First-principles data

Calculations on Co2NiW (space group I4/mmm, no. 139) with LDA yield a D(E) averaged from about 0.2 eV below to about 0.2 eV above EF of 1.135 states/eV per atom and an average band velocity magnitude at EF of 2.272 10⁵ m/s.

Calculations on Sc2InAlN4 (space group P4mm) with mBJ yield an average electron effective mass of 0.41 m_e.

Calculations on CaS4Sr3 (space group P4/mmm, no. 123) with r²SCAN (remark: doubtful) yield an average electron effective mass of 0.42 m_e.

With PET-OMat-S (machine-learned potential), we obtain for Ag2AuNi (space group R3m, no. 160) a lowest q = 0 optical phonon frequency ν_opt (minus sign if imaginary) of 49.37 1/cm.

Calculations on CIrPdY2 (space group P4/mmm, no. 123) with HSE06 yield a D(E) averaged from about 0.2 eV below to about 0.2 eV above EF of 0.348 states/eV per atom, a shear modulus (VRH average) of 62.41 GPa, an aggregate Young's modulus Y (VRH) of 161.2 GPa, an elastic modulus C11 of 212.0 GPa, an elastic modulus C12 of 49.39 GPa and an elastic modulus C13 of 52.53 GPa.

Calculations on Ge4NbTi4Zr3 (space group Amm2, no. 38) with r²SCAN yield a mean interatomic distance between zirconium and its 5 nearest neighbouring atoms of 2.774 angstrom.

Calculations on AgCuGeTe4Zn (space group I-4, no. 82) (+0.75% biaxial strain in the (001) plane) with r²SCAN yield a strain along the (001) plane normal of -0.937 %.

Calculations on SbScSeTe2 (space group C2/m, no. 12) with rVV10 (remark: without LO-TO splitting) yield a highest-frequency Γ mode without LO–TO splitting of 235 1/cm.